{"formula": "tetragonal CuBS2", "sg": "I-42d, no. 122", "case": "(100) plane strained biaxially by +1.5%", "xc": "DFT (r2SCAN)", "total energy per atom referenced to zero strain [meV/atom]": 3.662, "half-trace of the in-plane stress tensor (compression negative) [GPa]": 2.750}